First-principles data

With r²SCAN, we obtain for Na3Np3ZrS8 (R-3m) a 6d-projected electron count per Np site in the occupied bands of 1.9, a 5f-projected electron count per Np site in the occupied bands of 4.2, a centre of gravity of the occupied Np 5f states with respect to the top of the valence band of -0.78 eV, a 4d-projected electron count per Zr site in the occupied bands of 2.5, a 3p-projected electron count per S site in the occupied bands of 4.7 and a centre of gravity of the occupied S 3p states with respect to the top of the valence band of -3.43 eV. With r²SCAN, we obtain for Ba2Pt6SnGe (C2/m, monoclinic) a 5p-projected electron count per Ba site in the occupied bands of 6.0, a band center ε_5p − E_F of occupied Ba states of -13.36 eV, a 5d-projected electron count per Pt site in the occupied bands of 9.2, a band center ε_5d − E_F of occupied Pt states of -3.09 eV, a 5s-projected electron count per Sn site in the occupied bands of 1.4 and a band center ε_5s − E_F of occupied Sn states of -8.36 eV. Calculations on U2Ti (P6/mmm) with r²SCAN yield a 6d-projected electron count per U site in the occupied bands of 2.9, a band center ε_6d − E_F of occupied U states of -2.18 eV, a 5f-projected electron count per U site in the occupied bands of 3.1, a band center ε_5f − E_F of occupied U states of -0.99 eV, a 3d-projected electron count per Ti site in the occupied bands of 2.6 and a band center ε_3d − E_F of occupied Ti states of -1.28 eV. Calculations on GdPd2Si (Pnma, orthorhombic) with r²SCAN yield a 3p-projected electron count per Si site in the occupied bands of 3.0 and a band center ε_3p − E_F of occupied Si states of -3.50 eV. Calculations on GdAl (Cmcm) with r²SCAN yield a 5d-projected electron count per Gd site in the occupied bands of 2.2, a band center ε_5d − E_F of occupied Gd states of -1.69 eV, a 4f-projected electron count per Gd site in the occupied bands of 7.0, a band center ε_4f − E_F of occupied Gd states of -5.43 eV, a 3p-projected electron count per Al site in the occupied bands of 2.2 and a band center ε_3p − E_F of occupied Al states of -2.35 eV. With r2SCAN+rVV10, we obtain for Cs2RbInAs2 (Ibam) a 5p-projected electron count per Cs site in the occupied bands of 5.9, a centre of gravity of the occupied Cs 5p states with respect to the top of the valence band of -9.61 eV, a 4p-projected electron count per Rb site in the occupied bands of 6.0, a centre of gravity of the occupied Rb 4p states with respect to the top of the valence band of -12.08 eV, a 5s-projected electron count per In site in the occupied bands of 1.1 and a centre of gravity of the occupied In 5s states with respect to the top of the valence band of -5.14 eV. With r²SCAN, we obtain for VNiPt14 (P4/mmm, tetragonal) a 3d-projected electron count per V site in the occupied bands of 3.7, a band center ε_3d − E_F of occupied V states of -2.46 eV, a 3d-projected electron count per Ni site in the occupied bands of 8.7, a band center ε_3d − E_F of occupied Ni states of -2.10 eV, a 5d-projected electron count per Pt site in the occupied bands of 8.9 and a band center ε_5d − E_F of occupied Pt states of -3.54 eV. With r²SCAN, we obtain for Ba3CoN3 (P63/m) a 5p-projected electron count per Ba site in the occupied bands of 5.9, a band center ε_5p − E_F of occupied Ba states of -13.22 eV, a 3d-projected electron count per Co site in the occupied bands of 7.1, a band center ε_3d − E_F of occupied Co states of -3.63 eV, a 2p-projected electron count per N site in the occupied bands of 4.4 and a band center ε_2p − E_F of occupied N states of -2.61 eV. With r²SCAN, we obtain for KNa4CuO2Te (P4/mmm, tetragonal) a 3p-projected electron count per K site in the occupied bands of 6.0, a centre of gravity of the occupied K 3p states with respect to the top of the valence band of -13.18 eV, a 3d-projected electron count per Cu site in the occupied bands of 9.5, a centre of gravity of the occupied Cu 3d states with respect to the top of the valence band of -1.67 eV, a 2p-projected electron count per O site in the occupied bands of 5.3 and a centre of gravity of the occupied O 2p states with respect to the top of the valence band of -2.43 eV. With r²SCAN, we obtain for ZrRhAs (Pnma) a 4d-projected electron count per Zr site in the occupied bands of 3.1, a band center ε_4d − E_F of occupied Zr states of -2.78 eV, a 4d-projected electron count per Rh site in the occupied bands of 8.3, a band center ε_4d − E_F of occupied Rh states of -2.89 eV, a 4s-projected electron count per As site in the occupied bands of 1.5 and a band center ε_4s − E_F of occupied As states of -12.43 eV. Calculations on MgZr7 (Fm-3m, cubic) with r²SCAN yield a 4d-projected electron count per Zr site in the occupied bands of 3.2 and a band center ε_4d − E_F of occupied Zr states of -1.30 eV. Calculations on K2Pd(NO3)4 (P21/c) with r²SCAN yield a 3p-projected electron count per K site in the occupied bands of 6.0, a centre of gravity of the occupied K 3p states with respect to the top of the valence band of -12.04 eV, a 4d-projected electron count per Pd site in the occupied bands of 8.6, a centre of gravity of the occupied Pd 4d states with respect to the top of the valence band of -1.52 eV, a 2p-projected electron count per N site in the occupied bands of 1.8 and a centre of gravity of the occupied N 2p states with respect to the top of the valence band of -8.58 eV. With r2SCAN+U, we obtain for Tl2NpTe2O8 (P-1) a 6s-projected electron count per Tl site in the occupied bands of 1.8, a centre of gravity of the occupied Tl 6s states with respect to the top of the valence band of -2.83 eV, a 6p-projected electron count per Tl site in the occupied bands of 0.6, a centre of gravity of the occupied Tl 6p states with respect to the top of the valence band of -2.55 eV, a 6d-projected electron count per Np site in the occupied bands of 1.7 and a centre of gravity of the occupied Np 6d states with respect to the top of the valence band of -3.89 eV. Calculations on Li2BaTiSe4 (I-42m, tetragonal) with r2SCAN+rVV10 yield a 5p-projected electron count per Ba site in the occupied bands of 6.0, a centre of gravity of the occupied Ba 5p states with respect to the top of the valence band of -12.41 eV, a 3d-projected electron count per Ti site in the occupied bands of 2.6, a centre of gravity of the occupied Ti 3d states with respect to the top of the valence band of -1.93 eV, a 4p-projected electron count per Se site in the occupied bands of 5.0 and a centre of gravity of the occupied Se 4p states with respect to the top of the valence band of -1.80 eV. Calculations on K2PbSnSb2 (P3m1, trigonal) with r2SCAN+rVV10 yield a 3p-projected electron count per K site in the occupied bands of 6.0, a centre of gravity of the occupied K 3p states with respect to the top of the valence band of -15.48 eV, a 6s-projected electron count per Pb site in the occupied bands of 1.9, a centre of gravity of the occupied Pb 6s states with respect to the top of the valence band of -8.73 eV, a 6p-projected electron count per Pb site in the occupied bands of 2.3 and a centre of gravity of the occupied Pb 6p states with respect to the top of the valence band of -2.94 eV. With r2SCAN+rVV10, we obtain for KNa2SbCl6 (R3, rhombohedral) a 3p-projected electron count per K site in the occupied bands of 6.0, a centre of gravity of the occupied K 3p states with respect to the top of the valence band of -11.95 eV, a 5s-projected electron count per Sb site in the occupied bands of 1.9, a centre of gravity of the occupied Sb 5s states with respect to the top of the valence band of -6.84 eV, a 5p-projected electron count per Sb site in the occupied bands of 1.9 and a 3p-projected electron count per Cl site in the occupied bands of 5.6. Calculations on Mg3VO4 (Cmmm, orthorhombic) with r2SCAN+U yield a 3d-projected electron count per V site in the occupied bands of 3.6, a centre of gravity of the occupied V 3d states with respect to the top of the valence band of -1.23 eV, a 2p-projected electron count per O site in the occupied bands of 5.4 and a centre of gravity of the occupied O 2p states with respect to the top of the valence band of -5.08 eV. Calculations on Y2Ru3Ga (P63/mmc) with r²SCAN yield a 4d-projected electron count per Y site in the occupied bands of 2.1, a band center ε_4d − E_F of occupied Y states of -2.17 eV, a 4d-projected electron count per Ru site in the occupied bands of 7.3, a band center ε_4d − E_F of occupied Ru states of -2.33 eV, a 4s-projected electron count per Ga site in the occupied bands of 1.1 and a band center ε_4s − E_F of occupied Ga states of -7.12 eV. With r2SCAN+U+rVV10, we obtain for CoCl2·2H2O (C2/m) a 3p-projected electron count per Cl site in the occupied bands of 5.6 and a centre of gravity of the occupied Cl 3p states with respect to the top of the valence band of -1.87 eV. With r²SCAN, we obtain for TiCoZnAl (F-43m, cubic) a 3p-projected electron count per Al site in the occupied bands of 3.0 and a band center ε_3p − E_F of occupied Al states of -3.68 eV. With r²SCAN, we obtain for Y2HfN3 (I4/mmm, tetragonal) a 4d-projected electron count per Y site in the occupied bands of 1.6, a band center ε_4d − E_F of occupied Y states of -3.95 eV, a 5d-projected electron count per Hf site in the occupied bands of 2.2, a band center ε_5d − E_F of occupied Hf states of -4.25 eV, a 2p-projected electron count per N site in the occupied bands of 4.2 and a band center ε_2p − E_F of occupied N states of -4.20 eV. Calculations on bismuth sulfide bromide (BiSBr) (Pnma, orthorhombic) with r2SCAN+rVV10 yield a 6s-projected electron count per Bi site in the occupied bands of 2.0, a centre of gravity of the occupied Bi 6s states with respect to the top of the valence band of -9.48 eV, a 6p-projected electron count per Bi site in the occupied bands of 2.1, a 3p-projected electron count per S site in the occupied bands of 4.6, a centre of gravity of the occupied S 3p states with respect to the top of the valence band of -1.72 eV and a 4p-projected electron count per Br site in the occupied bands of 5.4. With r2SCAN+U, we obtain for KNiPuBr6 (P-31c) a 3p-projected electron count per K site in the occupied bands of 6.0, a centre of gravity of the occupied K 3p states with respect to the top of the valence band of -12.82 eV, a 3d-projected electron count per Ni site in the occupied bands of 8.3, a centre of gravity of the occupied Ni 3d states with respect to the top of the valence band of -4.01 eV, a 6d-projected electron count per Pu site in the occupied bands of 1.8 and a 5f-projected electron count per Pu site in the occupied bands of 5.2. With r2SCAN+rVV10, we obtain for Bi6GeSe10 (R-3m, rhombohedral) a 4p-projected electron count per Se site in the occupied bands of 4.5 and a centre of gravity of the occupied Se 4p states with respect to the top of the valence band of -2.52 eV.